First-principles data

1. Y2OBr3 [No. 12]: HSE06 calculated E_gap 1.47 eV
2. Na4Sm3TmS8 [R-3m]: HSE06 (remark: 4f levels left out) calculated E_gap 3.09 eV
3. MnCoAl5 [No. 123]: r2SCAN calculated E_gap 0.00 eV
4. MgNi4O8 [R-3m]: HSE06 calculated E_gap 2.43 eV
5. LaMg9Zn2 [No. 141]: r2SCAN calculated E_gap 0.00 eV
6. C17H19Co [No. 4]: HSE06 calculated E_gap 3.49 eV
7. NaLi2TaO4 [I-42m]: r2SCAN calculated E_gap 5.55 eV
8. BaAgAmS3 [No. 12]: HSE06 calculated E_gap 1.22 eV
9. Rb2NaMn3F12 [No. 2]: HSE06 calculated E_gap 3.63 eV
10. Sn2Mo15S19 [No. 176]: HSE06 calculated E_gap 0.00 eV
11. C5H12N2S [No. 15]: HSE06 calculated E_gap 4.23 eV
12. K3AcPu2S6 [No. 12]: r²SCAN+rVV10 calculated E_gap 0.74 eV
13. ordered CsAgSe0.5S0.5 [No. 11]: HSE06 calculated E_gap 2.96 eV
14. ThU3S4 [No. 65]: HSE06 calculated E_gap 0.00 eV
15. V-phase Ti4Ni4Si7: r2SCAN calculated E_gap 0.00 eV
16. SrYAuTeSe2 [Cmcm]: HSE06 calculated E_gap 1.57 eV
17. Ni2IrCu [No. 123]: r2SCAN calculated E_gap 0.00 eV
18. C15H20BrNO3 [No. 4]: HSE06 calculated E_gap 4.61 eV
19. SrGeS2 [No. 26]: r2SCAN calculated E_gap 1.08 eV
20. iron(III) arsenate [No. 152]: HSE06 calculated E_gap 4.45 eV
21. CuCd(AsO4)(OH) [Pnma]: HSE06 calculated E_gap 3.42 eV
22. Tl3Cu2Cl4F2 [I4/mmm]: HSE06 calculated E_gap 0.00 eV
23. BiCuIO6 [No. 15]: HSE06 calculated E_gap 2.95 eV
24. NaAs4O6At [No. 191]: r²SCAN+rVV10 calculated E_gap 2.72 eV